Calculated properties

IrLaKO$_4$ in I4mm was studied in MS2 (remark: doubtful), where its density of states within about 0.4 eV of the Fermi level equals 0.443 states/eV per atom.
Within PBEsol, the neutral N self-interstitial in anti-rutile Ti$_2$N (24-atom host supercell) is found to have a density of states within about 0.4 eV of the Fermi level of 0.461 states/eV per atom.
Within r2SCAN, a neutral B vacancy (site 3 of 3) in hP12-WB2 in P63/mmc (48-atom cell) is found to have a density of states within about 0.4 eV of the Fermi level of 0.268 states/eV per atom.
Within vdW-DF-cx, a neutral Te vacancy defect (site 1 of 6) in InBi$_2$SbTe$_6$ in Cm (30-atom host supercell) is found to have a density of states within about 0.4 eV of the Fermi level of 0.269 states/eV per atom.